Calculated properties

Task: estimate the rigid-ion Morse (force field) result for TiSiO4 (space group F-43m) (started as F-43m).
Answer: volume 20.0 A^3/atom

Task: estimate the SevenNet-0+D3(BJ) (machine-learned potential) result for GeSi2N4 (space group Pm, no. 6) (ε_[001] = -2%, uniaxial).
Answer: volume 11.0 A^3/atom

Task: estimate the PET-MAD-S 1.6 (machine-learned potential) result for BaSnN3 (space group Pm-3m, no. 221) (at p = 6 GPa).
Answer: volume 14.6 A^3/atom

Q: What does SCAN give for LaTiAl2O6 (space group I-42m, no. 121) (at p = 1.5 GPa)?
A: The volume is 9.9 A^3/atom.

Task: estimate the r2SCAN+D3(BJ) result for SnSiO4 (space group Cmmm).
Answer: volume 9.8 A^3/atom

Q: What does DFT (PBE) give for ScBN2 (space group Cm, no. 8) (+1% biaxial strain parallel to (001))?
A: The volume is 9.9 A^3/atom.

Task: estimate the DFT (PBE) result for VCr2AlO6 (space group R3) (+1% biaxial strain in the (0001) plane) (remark: not the ground state).
Answer: volume 9.8 A^3/atom

Q: What does DFT (PBE) give for BaNCOCl (space group P21/m)?
A: The volume is 20.0 A^3/atom.